Simulation summary

With detailed balance with unit sticking on rev-vdW-DF2, we obtain for adsorbed CH$_{3}$CHNCH$_{3}$ on the Al/Cu-terminated (001) facet of the η2 phase of CuAl (lattice parameters a > c > b) (remark: this method missed its lab check on binding energies) a log10 k$_{des}$(200 °C) in s⁻¹ of -0.2, a log10 k$_{des}$(300 °C) in s⁻¹ of 3.0 and a log10 k$_{des}$(400 °C) in s⁻¹ of 5.2. With detailed balance with unit sticking on r2SCAN+rVV10//rev-vdW-DF2, we obtain for AlF surface species on a Ni$_{2}$Al$_{3}$(10$\bar{1}$1) slab with aluminum termination (remark: the same calculation in rev-vdW-DF2 missed its lab check on binding energies) a log10 k$_{des}$(200 °C) in s⁻¹ of -9.3, a log10 k$_{des}$(300 °C) in s⁻¹ of -4.9 and a log10 k$_{des}$(400 °C) in s⁻¹ of -1.9.